{"compound": "amorphous gallium-zinc oxide (1:2 Ga:Zn)", "system": "O atom (neighbours Ga at 1.86 Å (which has 4 O), Ga at 1.91 Å (3 O), Zn at 1.99 Å (4 O); 2.02 Å from the defect) at an O vacancy (charge 0; the missing O was bonded to 1 Ga and 3 Zn; nearest metals Ga at 1.4 Å, Zn at 2.0 Å, Zn at 2.4 Å, Zn at 2.5 Å and Ga at 3.4 Å)", "method": "HSE06 ΔSCF on r2SCAN geometries", "remark": "not checked against measurements; a learned potential made the glass; includes a lasting rearrangement of the glass", "XPS chemical shift ΔEb of the O 1s level relative to its mean in the defect-free film [eV]": -0.38}
{"compound": "orthorhombic Hf₀.₅Zr₀.₅O₂ capacitor with TiN(111) electrodes", "system": "O atom (bonded to 3 Ti at 2.06 to 2.54 Å and 2 Hf at 2.17 to 2.27 Å; 2.6 Å from the defect's centre; 1.5 Å outside the electrode's outer plane that the polarization points away from) at interstitial H (1.8 Å into the orthorhombic Hf0.5Zr0.5O2 from the electrode's outer plane that the polarization points away from) in a stack", "method": "PBEsol ΔSCF on r2SCAN geometries", "remark": "atoms' shifts narrowly missed their lab check; one small model of the interface; the stack's own moments are left out; the shift's zero is unsure by a few tenths of an eV", "O 1s core-level binding-energy shift relative to the mean line 3 to 5.5 Å from the metal in the defect-free orthorhombic Hf₀.₅Zr₀.₅O₂ [eV]": -0.35, "initial-state part of the O 1s shift (relative to the mean line 3 to 5.5 Å from the metal in the orthorhombic Hf0.5Zr0.5O2 without the defect) [eV]": 0.20, "final-state (screening) part of the O 1s shift (relative to the mean line 3 to 5.5 Å from the metal in the orthorhombic Hf0.5Zr0.5O2 without the defect) [eV]": -0.55}
{"compound": "amorphous In-Ga oxide (In:Ga = 1:1)", "system": "O atom (neighbours Ga at 1.85 Å (which has 4 O), Ga at 1.88 Å (5 O), In at 2.00 Å (5 O); 2.44 Å from the defect) at interstitial H (charge -1; as H on metal; nearest metals Ga at 1.8 Å, In at 2.1 Å, In at 2.3 Å, In at 3.0 Å and Ga at 3.3 Å)", "method": "LAK ΔSCF on r2SCAN geometries", "remark": "not checked against measurements; a learned potential made the glass; usually not the lowest form at this charge; without the cell's charged background, about 0.2 eV higher per unit of positive charge", "XPS chemical shift ΔEb of the O 1s level relative to its mean in the defect-free film [eV]": -0.56}
{"compound": "α-cristobalite SiO2(101) with 4.9 single silanols per nm²", "system": "O atom (in a molecule with no bond to the surface; bonded to C and Si; accepting an H bond from O; one of 2 alike) of intact adsorbed SiHMe(OEt)2, coverage 0.61 per nm²", "method": "PBEsol ΔSCF on r2SCAN+rVV10 geometries", "remark": "not checked against measurements", "core-level O 1s binding-energy shift (relative to O bonded to C and Si in gaseous SiHMe(OEt)2) [eV]": 0.54}
{"compound": "hafnon (HfSiO₄)", "system": "yttrium-titanium pair (Y_Hf–Ti_Hf), charge -1, atom: O with 1 Si at 1.61 Å, 1 Ti at 2.09 Å and 1 Y at 2.22 Å, 2.1 Å from the defect", "method": "PBEsol ΔSCF on r2SCAN geometries", "remark": "such values missed their lab check", "O 1s binding energy shift with respect to the pristine bulk [eV]": -0.74}
{"compound": "bare Ge(100) slab with p(2×2) dimer buckling", "system": "O atom (bonded to Mo) of intact adsorbed MoOCl4, adsorbed at a surface density of 0.78 × 10¹⁴ per cm²", "method": "HSE06 ΔSCF on r2SCAN+rVV10 geometries", "remark": "not checked against measurements; at best metastable, as a reacted form is lower; less sure, as electrons probably drifted into a level that the hole pulls down", "O 1s binding energy shift relative to O bonded to Mo in gas-phase MoOCl₄ [eV]": -2.70}
{"compound": "bilayer of a-ZrO₂ on top of a-SiO₂", "system": "O atom (bonded to 3 Zr at 2.06 to 2.13 Å; 2.6 Å from the defect's centre; 2.1 Å into the amorphous ZrO2 from the interface) at interstitial H (charge -1; 0.4 Å into the amorphous SiO2 from the interface) in a stack", "method": "HSE06 ΔSCF", "remark": "atoms' shifts narrowly missed their lab check; one small model of the interface; includes a wider rearrangement of the stack", "EB(O 1s, with defect) − EB(O 1s, same atom without defect) [eV]": -0.10}
{"compound": "hexagonal La₂O₃", "system": "germanium-aluminum pair (Ge_La–Al_La), charge -3, atom: O with 1 Al at 1.80 Å and 3 La at 2.51 to 2.62 Å, 1.8 Å from the defect", "method": "r2SCAN ΔSCF", "remark": "such values missed their lab check", "O 1s core-level shift relative to the same site in the perfect crystal [eV]": 0.18, "O 1s core-level binding energy shift relative to the average over O sites in the perfect crystal [eV]": 0.31, "initial-state term of ΔEB(O 1s) (defective minus perfect crystal, same site) [eV]": -0.16, "final-state term of the O 1s CLS (referenced to the equivalent site in the defect-free bulk) [eV]": 0.34}
{"compound": "a-InGaZnO (In:Ga:Zn = 3:2:1)", "system": "O atom (neighbours In at 2.08 Å (which has 5 O), In at 2.16 Å (5 O), In at 2.34 Å (6 O); 2.19 Å from the defect) at an O vacancy holding two H (charge 0; as two H on metals; the missing O was bonded to 2 In, 1 Ga and 1 Zn; nearest metals Zn at 1.7 Å, Ga at 2.0 Å, In at 2.8 Å, In at 2.8 Å and In at 3.2 Å)", "method": "HSE06 ΔSCF on r2SCAN geometries", "remark": "not checked against measurements; a learned potential made the glass; includes a lasting rearrangement of the glass", "XPS chemical shift ΔEb of the O 1s level relative to its mean in the defect-free film [eV]": 0.12}
{"compound": "gaseous diethyl ether (Et2O)", "system": "O atom (bonded to 2 C), molecule in isolation", "method": "all-electron r2SCAN ΔSCF on r2SCAN+rVV10 geometries", "O 1s binding energy shift relative to O bonded to 2 H in gas-phase H₂O [eV]": -1.81}
{"compound": "amorphous Al2O3 on amorphous InGaZn4O7", "system": "O atom (bonded to 3 Al at 1.76 to 1.83 Å; 3.4 Å from the defect's centre; 4.1 Å into the amorphous Al2O3 from the interface) at an O vacancy with 2 N in place of 2 O beside it (charge 0; 0.7 Å into the amorphous Al2O3 from the interface) in a stack", "method": "PBEsol ΔSCF on HSE06 geometries", "remark": "atoms' shifts narrowly missed their lab check; one small model of the interface; includes a wider rearrangement of the stack; atoms move off their sites", "EB(O 1s, with defect) − EB(O 1s, same atom without defect) [eV]": 0.51, "O 1s binding-energy shift excluding final-state screening, vs. the same atom with no defect [eV]": 0.48, "O 1s chemical shift due to final-state effects, relative to the same atom in the defect-free system [eV]": 0.03}
{"compound": "amorphous HfO2 on amorphous InGaZnO4", "system": "O atom (bonded to 1 H at 0.97 Å, 1 Ga at 1.81 Å and 1 Zn at 2.05 Å; bonded to the added H; 5.9 Å into the amorphous InGaZnO4 from the interface) at an O vacancy with added 2 H (charge +4; 5.5 Å into the amorphous InGaZnO4 from the interface) in a stack", "method": "PBEsol ΔSCF on HSE06 geometries", "remark": "atoms' shifts narrowly missed their lab check; one small model of the interface; includes a wider rearrangement of the stack; atoms move off their sites; the passivant doesn't stay bonded at the defect", "oxygen 1s binding energy minus its average over the interior of the amorphous InGaZnO₄ lacking the defect [eV]": 1.65, "initial-state O 1s CLS vs. the mean line of the defect-free a-InGaZnO₄ interior [eV]": 0.89, "final-state shift ΔEFS(O 1s) vs. the mean line inside a-InGaZnO₄ without the defect [eV]": 0.76}
{"compound": "a-InGaZnO (In:Ga:Zn = 1:1:2)", "system": "O atom (of those within 4 Å) whose 1s level changes most at an O vacancy (charge 0)", "method": "HSE06 ΔSCF on r2SCAN geometries", "remark": "not checked against measurements; a learned potential made the glass; some sites may ionize in a larger cell; some sites aren't minima in HSE06; some sites include a lasting rearrangement of the glass", "avg. ΔBE(O 1s) (3 sites bonded to 1 In + 1 Ga + 1 Zn, vs. mean O BE of the defect-free film) [eV]": -0.17, "avg. ΔBE(O 1s) (7 sites bonded to 1 In + 1 Ga + 2 Zn, vs. mean O BE of the defect-free film) [eV]": 0.04}
{"compound": "amorphous Ga₂O₃", "system": "O atom (neighbours Ga at 1.88 Å (which has 4 O), Ga at 1.93 Å (4 O), Ga at 1.94 Å (5 O); 2.36 Å from the defect) at an O vacancy (charge 0; the missing O was bonded to 3 Ga; nearest metals Ga at 1.5 Å, Ga at 1.6 Å, Ga at 2.1 Å, Ga at 3.2 Å and Ga at 3.4 Å)", "method": "r2SCAN ΔSCF", "remark": "not checked against measurements; a learned potential made the glass", "XPS chemical shift ΔEb of the O 1s level relative to its mean in the defect-free film [eV]": 0.20}
{"compound": "amorphous In-Ga oxide (In:Ga = 2:1)", "system": "O atom (of a hydroxyl; neighbours In at 2.03 Å (which has 4 O), In at 2.17 Å (6 O); H at 0.969 Å; 0.97 Å from the defect) at interstitial H (charge +1; as a hydroxyl; nearest metals In at 2.4 Å, In at 2.4 Å, In at 3.0 Å, Ga at 3.1 Å and Ga at 3.1 Å)", "method": "LAK ΔSCF on r2SCAN geometries", "remark": "a learned potential made the glass; without the cell's charged background, about 0.2 eV higher per unit of positive charge", "XPS chemical shift ΔEb of the O 1s level relative to its mean in the defect-free film [eV]": 1.27}
{"compound": "zinc-blende InP", "space_group": "F-43m, no. 216", "system": "oxygen-nitrogen pair (O_P–N_P), charge -1, atom: O with 3 In at 2.16 to 2.19 Å, part of the defect", "method": "r2SCAN ΔSCF", "remark": "such values missed their lab check; one k-point can split like atoms by about 0.3 eV", "O 1s core-level binding energy shift relative to substitutional O on the P site in charge state +1 [eV]": -1.34, "initial-state component of the O 1s XPS chemical shift, referenced to oxygen substituting for phosphorus in the +1 charge state [eV]": -1.50, "final-state screening term in ΔEB(O 1s) relative to O_P(q = +1) [eV]": 0.16}
{"compound": "amorphous gallium-zinc oxide (2:1 Ga:Zn)", "system": "random atom, pristine", "method": "HSE06 ΔSCF on r2SCAN geometries", "remark": "not checked against measurements; a learned potential made the glass", "relative O 1s binding energy (O mean in the defect-free film set to zero), mean across the 4 sites with 1 Ga + 3 Zn coordination [eV]": 0.03, "mean Zn 2p binding energy of 16 sites minus that of all Zn atoms in the defect-free film [eV]": -0.06, "Zn 2p BE shift vs. the defect-free film's Zn mean (lowest of 16 sites) [eV]": -0.31, "Eb(Zn 2p, highest of 16 sites) − Eb(Zn 2p, defect-free film mean) [eV]": 0.45, "dispersion (1 s.d.) of zinc 2p core-level shifts among 16 sites [eV]": 0.21}
{"compound": "Al₂O₃ (amorphous) between the (111) faces of two platinum electrodes", "system": "O atom (bonded to 3 Al at 1.81 to 1.84 Å; 4.4 Å into the amorphous Al2O3 from the electrode's outer plane) in a stack", "method": "LAK ΔSCF on r2SCAN geometries", "remark": "atoms' shifts narrowly missed their lab check; one small model of the interface; the shift's zero is unsure by a few tenths of an eV", "O 1s peak shift toward higher binding energy from the average position in a-Al₂O₃ at 3 to 5.5 Å from the metal surface [eV]": 0.44}
{"compound": "bilayer of a-HfO₂ on top of a-In₂O₃", "system": "O atom (bonded to 3 In at 2.03 to 2.16 Å; 3.0 Å from the defect's centre; 4.2 Å into the amorphous In2O3 from the interface) at an O vacancy (charge 0; 1.3 Å into the amorphous In2O3 from the interface) in a stack", "method": "r2SCAN ΔSCF on HSE06 geometries", "remark": "atoms' shifts narrowly missed their lab check; one small model of the interface", "EB(O 1s, with defect) − EB(O 1s, same atom without defect) [eV]": 0.02}
{"compound": "Al₀.₂₅Ga₀.₇₅N(0001) with an overlayer of Al₂O₃", "system": "O atom (bonded to 3 Al at 1.78 to 2.05 Å; 2.3 Å from the defect's centre; 3.4 Å into the amorphous Al2O3 from the interface at the Ga face (0001) of Al0.25Ga0.75N) at an O vacancy (charge 0; 2.7 Å into the amorphous Al2O3 from the interface at the Ga face (0001) of Al0.25Ga0.75N) in a stack", "method": "PBEsol ΔSCF on HSE06 geometries", "remark": "atoms' shifts narrowly missed their lab check; one small model of the interface; the glass has partly ordered; atoms move off their sites", "oxygen 1s binding energy minus its average over the interior of the amorphous Al₂O₃ lacking the defect [eV]": -0.49, "initial-state O 1s CLS vs. the mean line of the defect-free a-Al₂O₃ interior [eV]": -0.26, "final-state shift ΔEFS(O 1s) vs. the mean line inside a-Al₂O₃ without the defect [eV]": -0.23}
{"compound": "hydroxylated monoclinic ZrO2(-111), with 4.5 bridging OH per nm²", "system": "O atom (in OS; bonded to S, and to Zr of the surface) of reacted SOCl2 (split into OS (on O and Zr), HCl (with H from the slab, on Zr) and Cl (on Zr)), coverage 0.75 per nm²", "method": "r2SCAN ΔSCF on r2SCAN+rVV10 geometries", "remark": "not checked against measurements; other products may be lower", "O 1s binding energy shift relative to O bonded to S in gas-phase SOCl₂ [eV]": -2.53, "O 1s BE shift, initial-state part (reference: O bonded to S in gas-phase SOCl₂) [eV]": -1.26, "O 1s core-level shift minus its initial-state part, relative to O bonded to S in gas-phase SOCl₂ [eV]": -1.27}
{"compound": "O-terminated TiN(111) (1 ML of O on the sites of the next N layer, with H on one third of the O atoms)", "system": "O atom (in a molecule with no bond to the surface; bonded to H and C; accepting an H bond from O, donating an H bond to O) of intact adsorbed MeOH, adsorbed at a surface density of 1.08 × 10¹⁴ per cm²", "method": "r2SCAN ΔSCF on r2SCAN+rVV10 geometries", "remark": "not checked against measurements; an idealized termination; the hole is probably overscreened in this small cell", "core-level O 1s binding-energy shift (relative to O bonded to H and C in gaseous MeOH, after adding the adsorbate-free surface's work function) [eV]": -2.04, "final-state (screening) part of the O 1s shift (relative to O bonded to H and C in gaseous MeOH, after adding the adsorbate-free surface's work function) [eV]": -2.24}
{"compound": "bilayer of a-HfO₂ on top of a-In₃GaZn₂O₈", "system": "O atom (bonded to 3 Ga at 1.87 to 2.00 Å and 1 Zn at 2.29 Å; 2.5 Å from the defect's centre; 4.9 Å into the amorphous In3GaZn2O8 from the interface) at an O vacancy with added F (charge +1; 2.8 Å into the amorphous In3GaZn2O8 from the interface) in a stack", "method": "r2SCAN ΔSCF on HSE06 geometries", "remark": "atoms' shifts narrowly missed their lab check; one small model of the interface", "oxygen 1s binding energy minus its average over the interior of the amorphous In₃GaZn₂O₈ lacking the defect [eV]": 1.27}
{"compound": "GeO2 on Ge(001)", "system": "O atom (bonded to 2 Ge at 1.75 to 1.78 Å with an angle of 135°; 3.6 Å from the defect's centre; 0.8 Å into the amorphous GeO2 from the interface) at a Ge dangling bond (backed by three Ge) (charge -1; 1.3 Å into the Ge from the interface) in a stack", "method": "HSE06 ΔSCF", "remark": "atoms' shifts narrowly missed their lab check; one small model of the interface", "EB(O 1s, with defect) − EB(O 1s, same atom without defect) [eV]": -0.65}